According to LDA, Na2CdGeS4 [I-42m] has a hole mass (harmonic mean over directions) of 1.074 m_e.

At the mBJ level, CsMgCuSe2 [Cmme] (remark: doubtful) shows a hole mass (harmonic mean over directions) of 1.308 m_e.

According to revTPSS, InAl2PAs2 [Cm] (remark: doubtful) has a hole mass (harmonic mean over directions) of 0.248 m_e.

At the PBEsol level, ZnTeO4 [P2/c] (remark: doubtful) shows a hole mass (harmonic mean over directions) of 1.687 m_e.

At the r2SCAN level, TlInBi2O8 [C2/m] (remark: doubtful) shows a hole mass (harmonic mean over directions) of 2.275 m_e.

According to AM05, HgGeF6 [R-3] has a hole mass (harmonic mean over directions) of 2.801 m_e.

According to r2SCAN, Sc4YN5 [I4/m] has a hole mass (harmonic mean over directions) of 0.357 m_e, a shear modulus (Hill average) of 153.8 GPa, a Young's modulus (Hill average) of 367.0 GPa, an elastic constant C11 of 400.0 GPa and an elastic constant C12 of 98.10 GPa.

According to BEEF-vdW, LuSbO4 [C2/c] has a hole mass (harmonic mean over directions) of 3.583 m_e.

At the AM05 level, ordered MgS0.8Se0.2 [I4/mmm] shows a hole mass (harmonic mean over directions) of 0.467 m_e.

At the OFR2 level, Hf2SnSSe5 [P3m1] shows a hole mass (harmonic mean over directions) of 0.304 m_e.

At the r2SCAN level, ordered AgHgScTe0.5S2.5 [P1] shows a hole mass (harmonic mean over directions) of 1.196 m_e.

According to PBEsol+D3(BJ), ordered Mg0.2Cd0.8Se [I-4] has a hole mass (harmonic mean over directions) of 0.244 m_e.

According to optB88-vdW, Sr4GeTe5 [I4/mmm] has a hole mass (harmonic mean over directions) of 0.405 m_e.

At the LDA level, HgAlSI [P3m1] shows a hole mass (harmonic mean over directions) of 0.490 m_e, a shear modulus (Hill average) of 14.20 GPa, a Young's modulus (Hill average) of 36.43 GPa, an elastic constant C11 of 74.87 GPa and an elastic constant C12 of 22.11 GPa.

At the PBEsol level, Zn2ScIn3O8 [R-3m] shows a hole mass (harmonic mean over directions) of 1.256 m_e, a shear modulus (Hill average) of 61.98 GPa, a Young's modulus (Hill average) of 163.7 GPa, an elastic constant C11 of 246.2 GPa and an elastic constant C12 of 115.0 GPa.

At the r2SCAN level, MgPb2SnTeS3 [Pm] shows a hole mass (harmonic mean over directions) of 0.204 m_e, a highest zone-centre vibration of the computed cell of 267.7 cm⁻¹ and an energy of mixing from MgPb2SnTe4 and MgPb2SnS4 in the P2/m structure of 18.88 meV/atom.